Q: What does r2SCAN give for a neutral As vacancy (site 2 of 6) in InAl7As8 (Pmm2) (32-atom cell) (remark: doubtful)?
A: The net spin magnetic moment per cell is 1 μB.

Task: estimate the r2SCAN result for a neutral Sc-on-Al antisite in ScV2AlO6 (R3) (40-atom cell).
Answer: net spin magnetic moment per cell 16 μB and largest single-site spin moment (m_max) 1.677 μB

Task: estimate the PBEsol result for P substituting for O (site 3 of 4) in AsNbO4 (Pc) (1 in 16).
Answer: net spin magnetic moment per cell 1 μB and largest single-site spin moment (m_max) 0.442 μB

Q: What does PBEsol give for the point defect Co_Zn in chalcopyrite zinc silicon arsenide (sublattice concentration 1/8)?
A: The net spin magnetic moment per cell is 2.927 μB and the largest single-site spin moment (m_max) is 1.809 μB.